Relaxed structures from a DFT study of interstitial Mo at the Frank partial of vacancy type in Si (Fd-3m)

They can include metastable forms and reference structures, such as a clean host or a free molecule. Learned potentials proposed many of the starting structures, and made any amorphous part.

The defect in the dipole's cell (MoSi616, charge -1, net moment 1 μB), relaxed in r2SCAN:
617
Lattice="21.269 -20.057 -2.2998 19.0102 20.057 1.6686 0 0 15.3992" pbc="T T T"
Si 34.034 -6.075 -0.576
Si 34.042 -3.686 -0.594
Si 36.267 -2.793 -0.603
Si 31.858 -7.084 -0.539
Si 29.546 -3.421 -0.519
Si 22.981 -13.394 -0.354
Si 23.013 -11.046 -0.362
Si 29.71 -10.614 -0.444
Si 25.239 -10.189 -0.392
Si 25.267 -7.84 -0.396
Si 20.747 -7.289 -0.36
Si 27.449 -6.878 -0.433
Si 20.749 -4.982 -0.362
Si 27.443 -4.532 -0.418
Si 22.952 -4.208 -0.373
Si 18.628 -1.133 -0.388
Si 18.421 -17.281 -0.315
Si 20.694 -16.528 -0.33
Si 20.726 -14.179 -0.33
Si 16.171 -13.31 -0.288
Si 16.199 -10.947 -0.285
Si 18.481 -10.332 -0.323
Si 18.507 -8.013 -0.336
Si 14.026 -6.865 -0.289
Si 14.046 -4.534 -0.33
Si 16.354 -4.161 -0.35
Si 22.845 -1.923 -0.33
Si 24.985 -1.134 -0.274
Mo 29.362 1.29 -0.331
Si 11.759 -9.687 -0.18
Si 11.734 -7.304 -0.155
Si 24.769 1.12 -0.199
Si 7.354 -6.035 -0.075
Si 7.389 -3.622 -0.036
Si 9.662 -2.878 -0.044
Si 0.558 0.392 0.033
Si 2.809 -0.377 0.052
Si 7.31 0.44 0.136
Si 9.547 -0.347 0.244
Si 30.811 -0.046 1.166
Si 32.937 -2.934 1.348
Si 13.197 -1.364 1.265
Si 33.068 -0.514 1.26
Si 39.689 -0.378 1.32
Si 37.439 0.39 1.304
Si 30.505 3.041 1.347
Si 30.735 -6.392 1.413
Si 30.757 -3.989 1.405
Si 15.477 -1.136 1.418
Si 32.817 3.664 1.382
Si 32.908 6.084 1.428
Si 26.361 -13.267 1.543
Si 26.389 -10.894 1.529
Si 28.574 -9.906 1.492
Si 28.61 -7.525 1.487
Si 24.136 -7.126 1.536
Si 24.154 -4.789 1.544
Si 26.345 -3.817 1.524
Si 19.659 -1.913 1.539
Si 15.446 1.128 1.516
Si 28.53 7.451 1.545
Si 21.846 -17.287 1.592
Si 24.107 -16.492 1.579
Si 17.304 -14.123 1.627
Si 24.13 -14.131 1.568
Si 19.583 -13.422 1.6
Si 19.62 -11.08 1.597
Si 21.875 -10.311 1.568
Si 15.111 -10.08 1.647
Si 21.907 -7.975 1.561
Si 15.115 -7.737 1.629
Si 17.406 -7.231 1.591
Si 17.434 -4.934 1.575
Si 19.655 -4.219 1.564
Si 12.972 -3.647 1.593
Si 26.311 -1.478 1.606
Si 21.81 -1.143 1.582
Si 21.733 1.158 1.641
Si 17.554 1.949 1.583
Si 23.957 4.203 1.625
Si 26.255 4.598 1.616
Si 19.563 5.009 1.65
Si 26.257 6.936 1.6
Si 21.784 8.048 1.643
Si 28.506 9.814 1.551
Si 21.796 10.367 1.647
Si 24.075 10.998 1.615
Si 24.089 13.358 1.629
Si 12.837 -10.625 1.724
Si 23.878 1.929 1.74
Si 17.365 4.226 1.666
Si 12.776 4.411 1.734
Si 19.548 7.315 1.666
Si 14.991 7.798 1.71
Si 15.021 10.157 1.718
Si 17.247 11.041 1.686
Si 17.274 13.393 1.691
Si 19.528 14.19 1.668
Si 19.554 16.54 1.679
Si 21.828 17.297 1.668
Si 8.408 -6.964 1.841
Si 10.658 -6.352 1.795
Si 10.666 -3.937 1.84
Si 28.064 0.218 1.755
Si 12.801 6.787 1.753
Si 10.564 10.574 1.775
Si 3.969 -3.542 1.918
Si 6.242 -2.793 1.906
Si 10.692 3.138 1.933
Si 6.222 3.656 1.94
Si 6.233 6.048 1.913
Si 8.414 7.042 1.88
Si 6.189 -0.383 2.036
Si 3.949 0.409 1.989
Si 3.984 2.801 1.952
Si 10.569 0.674 2.226
Si 29.778 -0.849 3.088
Si 12.616 -0.12 3.133
Si 36.33 -0.399 3.236
Si 34.104 0.394 3.202
Si 31.872 -7.106 3.332
Si 34.042 -6.084 3.29
Si 34.057 -3.695 3.277
Si 29.599 -3.256 3.32
Si 36.279 -2.797 3.254
Si 33.993 2.816 3.282
Si 36.269 3.566 3.278
Si 29.616 4.048 3.347
Si 29.712 -10.618 3.412
Si 27.47 -6.827 3.418
Si 27.501 -4.46 3.433
Si 16.482 -1.896 3.36
Si 14.231 1.581 3.433
Si 29.616 6.449 3.422
Si 31.865 7.045 3.367
Si 18.414 -17.278 3.531
Si 20.69 -16.525 3.518
Si 20.727 -14.175 3.52
Si 22.984 -13.389 3.496
Si 23.019 -11.038 3.488
Si 18.478 -10.336 3.526
Si 25.247 -10.172 3.458
Si 18.504 -8.015 3.513
Si 25.283 -7.816 3.455
Si 20.745 -7.289 3.489
Si 20.748 -4.98 3.486
Si 14.045 -4.538 3.518
Si 16.352 -4.164 3.498
Si 22.952 -4.203 3.471
Si 22.865 -1.915 3.49
Si 18.629 -1.135 3.451
Si 25.002 -1.109 3.508
Si 18.567 1.164 3.506
Si 27.329 3.697 3.535
Si 25.17 7.794 3.531
Si 25.167 10.139 3.531
Si 27.435 10.716 3.489
Si 16.174 -13.319 3.562
Si 16.196 -10.954 3.564
Si 14.023 -6.871 3.559
Si 24.966 1.155 3.627
Si 20.709 1.938 3.555
Si 13.978 3.863 3.633
Si 20.662 4.245 3.566
Si 16.166 4.816 3.602
Si 22.878 4.968 3.556
Si 16.159 7.142 3.626
Si 22.886 7.269 3.562
Si 18.383 7.997 3.596
Si 18.399 10.329 3.606
Si 20.651 11.105 3.578
Si 13.905 13.246 3.649
Si 20.675 13.444 3.587
Si 16.128 14.133 3.621
Si 22.951 14.154 3.562
Si 16.146 16.498 3.62
Si 18.403 17.301 3.608
Si 11.759 -9.699 3.667
Si 11.732 -7.312 3.693
Si 27.267 1.374 3.672
Si 11.665 7.477 3.692
Si 11.702 9.863 3.695
Si 13.88 10.871 3.652
Si 7.352 -6.032 3.78
Si 7.387 -3.619 3.817
Si 9.661 -2.877 3.807
Si 9.556 6.312 3.804
Si 2.808 -0.376 3.904
Si 0.559 0.393 3.886
Si 7.36 2.874 3.868
Si 9.546 3.884 3.852
Si 7.308 0.441 3.987
Si 9.546 -0.346 4.095
Si 30.763 0.329 4.981
Si 13.201 -1.366 5.114
Si 32.989 -0.445 5.097
Si 30.753 -3.95 5.233
Si 32.916 -2.889 5.189
Si 39.699 -0.378 5.18
Si 37.455 0.393 5.17
Si 30.601 2.912 5.227
Si 32.871 3.651 5.237
Si 28.574 -9.896 5.341
Si 28.613 -7.51 5.335
Si 30.732 -6.367 5.257
Si 15.482 -1.137 5.265
Si 32.909 6.078 5.274
Si 21.839 -17.286 5.444
Si 24.102 -16.49 5.43
Si 24.129 -14.129 5.419
Si 26.36 -13.263 5.393
Si 19.616 -11.084 5.447
Si 26.391 -10.888 5.379
Si 21.871 -10.316 5.417
Si 21.899 -7.982 5.411
Si 17.402 -7.236 5.44
Si 24.126 -7.137 5.385
Si 17.43 -4.938 5.423
Si 24.132 -4.808 5.392
Si 19.651 -4.221 5.411
Si 26.322 -3.861 5.372
Si 12.972 -3.649 5.441
Si 19.662 -1.915 5.375
Si 21.814 -1.148 5.408
Si 15.442 1.127 5.359
Si 17.549 1.948 5.422
Si 26.265 6.92 5.442
Si 28.551 7.386 5.363
Si 28.517 9.769 5.388
Si 17.303 -14.125 5.481
Si 19.582 -13.424 5.451
Si 15.106 -10.089 5.497
Si 15.111 -7.744 5.478
Si 26.119 -1.561 5.492
Si 21.758 1.153 5.466
Si 23.913 1.908 5.529
Si 17.365 4.225 5.513
Si 23.958 4.187 5.474
Si 26.254 4.584 5.453
Si 19.563 5.008 5.495
Si 19.546 7.315 5.513
Si 21.782 8.047 5.49
Si 21.795 10.367 5.496
Si 17.246 11.041 5.537
Si 24.073 10.999 5.461
Si 17.273 13.394 5.542
Si 24.088 13.359 5.477
Si 19.527 14.191 5.518
Si 19.554 16.541 5.53
Si 21.827 17.299 5.518
Si 12.832 -10.639 5.573
Si 10.659 -6.356 5.643
Si 12.776 4.411 5.585
Si 12.801 6.787 5.604
Si 14.99 7.798 5.561
Si 15.021 10.157 5.571
Si 10.571 10.559 5.638
Si 8.412 -6.979 5.684
Si 10.666 -3.939 5.688
Si 27.746 0.145 5.733
Si 8.415 7.039 5.733
Si 3.968 -3.54 5.768
Si 6.239 -2.789 5.756
Si 3.945 0.41 5.843
Si 3.982 2.801 5.805
Si 10.693 3.138 5.783
Si 6.221 3.655 5.792
Si 6.233 6.046 5.766
Si 6.186 -0.38 5.888
Si 10.572 0.675 6.075
Si 29.713 -0.675 6.841
Si 12.62 -0.121 6.981
Si 34.036 -6.062 7.134
Si 34.042 -3.663 7.121
Si 29.592 -3.153 7.12
Si 36.273 -2.792 7.103
Si 36.307 -0.396 7.083
Si 34.071 0.398 7.052
Si 36.277 3.566 7.137
Si 31.867 -7.086 7.176
Si 16.492 -1.897 7.207
Si 34.005 2.816 7.156
Si 29.621 3.976 7.219
Si 31.861 7.027 7.217
Si 22.983 -13.387 7.347
Si 23.02 -11.035 7.338
Si 29.712 -10.613 7.26
Si 25.25 -10.164 7.308
Si 25.288 -7.805 7.303
Si 20.737 -7.298 7.339
Si 27.479 -6.805 7.267
Si 20.736 -4.991 7.336
Si 27.512 -4.427 7.277
Si 16.352 -4.164 7.347
Si 22.935 -4.215 7.323
Si 18.642 -1.137 7.297
Si 18.565 1.162 7.339
Si 14.236 1.58 7.282
Si 29.617 6.402 7.26
Si 27.442 10.691 7.326
Si 18.405 -17.278 7.395
Si 20.685 -16.526 7.374
Si 20.725 -14.175 7.373
Si 16.169 -13.324 7.415
Si 16.191 -10.959 7.416
Si 18.473 -10.341 7.376
Si 18.497 -8.022 7.363
Si 14.023 -6.873 7.408
Si 14.045 -4.54 7.367
Si 22.777 -1.933 7.359
Si 24.885 -1.116 7.404
Si 20.706 1.936 7.373
Si 27.314 3.692 7.38
Si 20.659 4.243 7.411
Si 22.873 4.965 7.398
Si 22.888 7.265 7.404
Si 25.171 7.798 7.364
Si 18.382 7.996 7.445
Si 25.167 10.14 7.372
Si 20.65 11.105 7.426
Si 20.674 13.445 7.437
Si 22.949 14.156 7.41
Si 11.758 -9.703 7.515
Si 11.731 -7.315 7.542
Si 24.85 1.15 7.499
Si 13.979 3.861 7.482
Si 16.168 4.814 7.45
Si 16.159 7.141 7.476
Si 11.669 7.471 7.548
Si 18.398 10.329 7.455
Si 13.883 10.867 7.508
Si 13.911 13.242 7.51
Si 16.132 14.131 7.476
Si 16.151 16.496 7.477
Si 18.406 17.301 7.463
Si 7.353 -6.031 7.618
Si 27.128 1.389 7.599
Si 11.708 9.855 7.554
Si 7.389 -3.619 7.661
Si 9.662 -2.877 7.654
Si 0.555 0.394 7.748
Si 7.362 2.874 7.719
Si 9.547 3.882 7.704
Si 9.558 6.309 7.656
Si 2.806 -0.376 7.761
Si 7.311 0.441 7.837
Si 9.549 -0.347 7.943
Si 32.937 -0.43 8.949
Si 30.695 0.347 8.86
Si 32.9 -2.873 9.043
Si 13.208 -1.365 8.962
Si 39.673 -0.377 9.035
Si 37.416 0.392 9.032
Si 30.72 -6.334 9.09
Si 30.723 -3.899 9.059
Si 15.49 -1.137 9.113
Si 30.588 2.902 9.139
Si 32.859 3.649 9.103
Si 32.903 6.073 9.13
Si 26.361 -13.261 9.241
Si 26.391 -10.885 9.227
Si 28.574 -9.891 9.188
Si 28.613 -7.502 9.181
Si 24.123 -7.138 9.233
Si 24.128 -4.809 9.24
Si 26.316 -3.859 9.218
Si 19.642 -1.918 9.243
Si 15.452 1.128 9.207
Si 28.554 7.359 9.211
Si 28.52 9.753 9.232
Si 21.844 -17.287 9.292
Si 24.106 -16.49 9.278
Si 17.296 -14.127 9.336
Si 24.131 -14.127 9.268
Si 19.576 -13.426 9.302
Si 19.614 -11.085 9.297
Si 21.869 -10.317 9.267
Si 15.104 -10.089 9.348
Si 21.897 -7.984 9.26
Si 15.109 -7.744 9.329
Si 17.399 -7.237 9.29
Si 17.427 -4.94 9.274
Si 19.647 -4.224 9.264
Si 12.975 -3.647 9.29
Si 26.075 -1.564 9.342
Si 21.787 -1.147 9.292
Si 21.682 1.153 9.315
Si 17.561 1.945 9.268
Si 23.944 4.196 9.324
Si 26.24 4.614 9.284
Si 19.563 5.006 9.342
Si 26.256 6.941 9.28
Si 21.783 8.045 9.334
Si 21.796 10.365 9.342
Si 24.072 11.003 9.303
Si 24.088 13.361 9.323
Si 12.83 -10.637 9.424
Si 23.812 1.924 9.382
Si 17.366 4.222 9.361
Si 12.779 4.405 9.435
Si 19.547 7.313 9.36
Si 14.993 7.794 9.413
Si 15.025 10.153 9.424
Si 17.248 11.04 9.389
Si 17.275 13.393 9.396
Si 19.529 14.191 9.371
Si 19.554 16.541 9.385
Si 21.827 17.298 9.371
Si 8.41 -6.966 9.524
Si 10.66 -6.352 9.49
Si 10.668 -3.936 9.537
Si 12.806 6.78 9.456
Si 10.568 10.571 9.485
Si 3.971 -3.543 9.618
Si 6.243 -2.793 9.605
Si 27.681 0.149 9.578
Si 10.695 3.135 9.633
Si 6.222 3.657 9.64
Si 6.233 6.049 9.615
Si 8.415 7.042 9.582
Si 6.192 -0.383 9.736
Si 3.953 0.41 9.691
Si 3.983 2.802 9.653
Si 10.576 0.672 9.925
Si 29.623 -0.695 10.717
Si 12.626 -0.12 10.83
Si 36.249 -0.393 10.946
Si 33.984 0.394 10.939
Si 31.859 -7.082 11.006
Si 34.027 -6.058 10.981
Si 34.022 -3.659 10.977
Si 29.563 -3.161 10.974
Si 36.255 -2.79 10.956
Si 33.969 2.815 11.033
Si 36.254 3.562 10.998
Si 29.712 -10.615 11.104
Si 27.473 -6.813 11.115
Si 27.503 -4.439 11.121
Si 16.484 -1.895 11.064
Si 14.246 1.579 11.132
Si 29.613 3.96 11.148
Si 29.616 6.394 11.125
Si 31.856 7.028 11.072
Si 18.412 -17.279 11.238
Si 20.689 -16.526 11.219
Si 20.726 -14.175 11.221
Si 22.984 -13.387 11.196
Si 23.02 -11.036 11.187
Si 18.477 -10.335 11.226
Si 25.248 -10.167 11.157
Si 18.501 -8.017 11.213
Si 25.285 -7.808 11.151
Si 20.74 -7.294 11.189
Si 20.739 -4.987 11.187
Si 14.046 -4.535 11.217
Si 16.353 -4.162 11.199
Si 22.94 -4.213 11.176
Si 22.797 -1.93 11.228
Si 18.63 -1.135 11.162
Si 18.552 1.164 11.203
Si 20.689 1.941 11.245
Si 27.293 3.752 11.205
Si 25.162 7.815 11.206
Si 25.163 10.152 11.217
Si 27.437 10.711 11.156
Si 16.169 -13.311 11.269
Si 16.196 -10.949 11.267
Si 14.025 -6.867 11.258
Si 24.91 -1.111 11.291
Si 24.771 1.155 11.321
Si 27.014 1.478 11.347
Si 13.982 3.859 11.333
Si 20.655 4.247 11.264
Si 16.171 4.81 11.301
Si 22.869 4.971 11.252
Si 16.164 7.137 11.326
Si 22.883 7.271 11.255
Si 18.387 7.993 11.295
Si 18.402 10.326 11.305
Si 20.653 11.103 11.275
Si 20.678 13.442 11.287
Si 16.128 14.135 11.325
Si 22.953 14.152 11.26
Si 16.141 16.501 11.33
Si 18.399 17.302 11.314
Si 11.759 -9.69 11.363
Si 11.734 -7.305 11.392
Si 11.669 7.472 11.393
Si 11.707 9.857 11.397
Si 13.88 10.875 11.354
Si 13.904 13.253 11.354
Si 7.354 -6.035 11.47
Si 7.39 -3.622 11.512
Si 9.663 -2.878 11.505
Si 9.559 6.309 11.503
Si 2.81 -0.377 11.603
Si 0.56 0.393 11.587
Si 7.362 2.873 11.567
Si 9.548 3.882 11.551
Si 7.313 0.44 11.685
Si 9.55 -0.347 11.793
Si 13.201 -1.364 12.815
Si 32.81 -0.431 12.843
Si 30.719 -6.359 12.931
Si 30.718 -3.938 12.901
Si 32.879 -2.876 12.906
Si 39.686 -0.379 12.869
Si 30.445 0.165 12.85
Si 37.435 0.391 12.857
Si 28.573 -9.902 13.034
Si 28.609 -7.519 13.026
Si 15.481 -1.137 12.968
Si 32.841 3.671 12.99
Si 32.905 6.089 12.988
Si 28.532 7.438 13.028
Si 21.845 -17.288 13.139
Si 24.106 -16.492 13.127
Si 24.13 -14.13 13.117
Si 26.361 -13.266 13.089
Si 19.619 -11.081 13.146
Si 26.389 -10.892 13.075
Si 21.874 -10.312 13.116
Si 21.904 -7.976 13.109
Si 17.407 -7.228 13.141
Si 24.133 -7.126 13.083
Si 17.433 -4.932 13.125
Si 24.147 -4.79 13.091
Si 19.653 -4.218 13.116
Si 26.34 -3.823 13.065
Si 12.973 -3.647 13.142
Si 19.651 -1.913 13.099
Si 15.449 1.127 13.066
Si 17.557 1.947 13.133
Si 26.232 4.659 13.116
Si 26.246 6.979 13.125
Si 28.511 9.805 13.064
Si 17.303 -14.124 13.182
Si 19.582 -13.422 13.15
Si 15.115 -10.07 13.198
Si 15.117 -7.729 13.179
Si 26.208 -1.498 13.192
Si 21.799 -1.141 13.152
Si 27.774 0.311 13.207
Si 21.693 1.16 13.181
Si 23.828 1.932 13.25
Si 30.547 3.026 13.169
Si 17.366 4.224 13.215
Si 23.946 4.206 13.18
Si 19.563 5.007 13.198
Si 19.549 7.314 13.214
Si 21.784 8.047 13.189
Si 21.797 10.366 13.194
Si 17.249 11.039 13.236
Si 24.076 10.997 13.16
Si 17.275 13.392 13.242
Si 24.09 13.357 13.176
Si 19.53 14.189 13.218
Si 19.555 16.539 13.23
Si 21.828 17.297 13.219
Si 12.842 -10.609 13.275
Si 10.659 -6.352 13.343
Si 12.779 4.407 13.284
Si 12.805 6.782 13.304
Si 14.994 7.795 13.259
Si 15.024 10.154 13.268
Si 10.565 10.574 13.322
Si 8.41 -6.97 13.381
Si 10.667 -3.937 13.388
Si 8.415 7.041 13.428
Si 3.971 -3.543 13.467
Si 6.243 -2.794 13.455
Si 3.951 0.409 13.538
Si 3.985 2.801 13.501
Si 10.694 3.137 13.482
Si 6.223 3.656 13.489
Si 6.233 6.048 13.462
Si 6.191 -0.383 13.585
Si 10.572 0.674 13.775
Si 29.713 -1.104 14.655
Si 12.619 -0.119 14.682
Si 34.049 0.393 14.728
Si 36.293 -0.396 14.765
Si 36.273 3.564 14.842
Si 16.482 -1.894 14.915
Si 34.001 2.814 14.872
Si 31.865 7.068 14.924
Si 14.238 1.58 14.986
Si 26.962 1.556 15.011
Si 27.311 3.832 15.032
Si 29.614 4.275 14.958
Si 29.579 6.613 14.976
Si 27.437 10.707 15.021
Si 18.564 1.166 15.063
Si 20.705 1.942 15.113
Si 20.657 4.248 15.118
Si 22.87 4.975 15.107
Si 22.885 7.274 15.11
Si 25.169 7.802 15.078
Si 18.385 7.995 15.146
Si 25.166 10.144 15.08
Si 20.653 11.104 15.127
Si 20.677 13.442 15.137
Si 22.953 14.151 15.111
Si 13.98 3.862 15.184
Si 16.169 4.815 15.152
Si 16.161 7.141 15.176
Si 11.666 7.477 15.24
Si 11.702 9.863 15.241
Si 18.401 10.327 15.155
Si 13.88 10.871 15.198
Si 13.904 13.246 15.194
Si 16.127 14.133 15.17
Si 16.144 16.498 15.171
Si 18.401 17.3 15.158
Si 7.361 2.873 15.417
Si 9.547 3.884 15.401
Si 9.557 6.311 15.352
